Simulation summary

RPBE//rev-vdW-DF2 predicts that the reaction SiH4* → SiH3* + H* on Si-terminated MnP-type RhSi(011) (axes b < a < c) precovered with 4.4 PF3 per nm² (slab area 1.58 × 10⁻¹⁴ cm² per cell) (remark: no saddle was found on the path) has a maximum energy along the proposed path relative to the separately adsorbed products of 0.24 eV.
r2SCAN+rVV10//rev-vdW-DF2 gives the reaction O3* → O2* + O* on Ru(0001) precovered with 5.9 Cl per nm² (1.02 nm² cell) (remark: the same calculation in rev-vdW-DF2 missed its lab check on clean surfaces' barriers; no saddle, as the path falls straight to the products; the top lies below the separated reactants or products) a maximum energy along the proposed path relative to the separately adsorbed products of 3.01 eV and an apparent barrier along the proposed path, referenced to the gas-phase reactant of -3.15 eV.
optB88-vdW//rev-vdW-DF2 gives SiH₃CH₃* scission to SiH₂CH₃* + H* on Si-terminated PtSi (011) (axis convention b < a < c) precovered by 17.7 Pt nm⁻² (slab area 1.58 × 10⁻¹⁴ cm² per cell) (remark: the same calculation in rev-vdW-DF2 missed its lab check on clean surfaces' barriers; an adsorbed state may be short-lived; no saddle was found on the path) a maximum energy along the proposed path relative to the separately adsorbed products of 0.95 eV.
rev-vdW-DF2 predicts that the SiH₂I₂* → SiH₂I* + I* elementary reaction on Si-terminated CoSi₂ ((111) facet) with 4.0 cyclopentadienyl groups per nm² preadsorbed (slab area 1.49 × 10⁻¹⁴ cm² per cell) (remark: this method missed its lab check on clean surfaces' barriers; the layer rearranges into a higher form than its reference, and a lower one may exist; the layer has a lower arrangement that the search missed; a lower path may have been missed; no saddle, and the path may rise further) has a maximum energy along the proposed path relative to the separately adsorbed products of 1.39 eV.